DFT results

We ran PET-OMat-S (machine-learned potential) on Si8C6SnGe (Pm) and found that its highest zone-center phonon frequency of the computed cell is 789.3 1/cm.

When RhPtPd2Ga2 (Pmc21) is calculated with PET-MAD-S 1.6 (machine-learned potential), the lowest zone-center optical phonon frequency (negative if imaginary) is 72.84 1/cm.

We ran SCAN on barium thiosilicate (Ba2SiS4) (Ama2) and found that its electron effective mass m* is 0.89 m_e.

We ran PBEsol on a film with its surfaces parallel to the (100) planes of CaAuGa (slab thickness of about 8 Å, indexed in the ordered cell, Ca atoms nearest the surface replaced with Ba) and found that its DOS near E_F (about ±0.2 eV) is 0.608 states/eV per atom.

When a substitutional Ca impurity at the Mg site in MgAlNO (Pca21) (site fraction 1/8) is calculated with DD-RSH-CAM, the theoretical widest gap in the density of states around E_F is 5.515 eV and the theoretical occupied-unoccupied gap is 5.515 eV.

We ran PBEsol on Zn substituting for In (site 1 of 3) in Cu4In3AlSe8 (P1) (1 in 6) and found that its ΔE_sub is 0.00 eV.

We ran PBEsol on the (100) surface of MgPtIn (I4mm) (15.6 Å film) and found that its surface energy is 1.26 J/m2.

We ran rVV10 on PtPd3Se8 (C2/m) and found that its DOS near E_F (about ±0.4 eV) is 0.408 states/eV per atom.